Q: What does r2SCAN give for neutral Vac<sub>In</sub> (site 1 of 2) in monoclinic In<sub>3</sub>GaAl<sub>2</sub>Sb<sub>6</sub> (P2, no. 3) (24-atom cell, chemical potentials of the pure elements)?
A: The E<sub>f</sub> is 2.76 eV.